Simulation summary

W solute at the Σ9(114)[1-10] STGB in fcc Rh, substituting for Rh on the boundary plane, one solute atom per 1.23 nm² | r2SCAN meta-GGA (remark: this method missed its lab check) | E_seg vs. substitutional solute in bulk Rh (E_seg < 0: segregation favored): -0.02 eV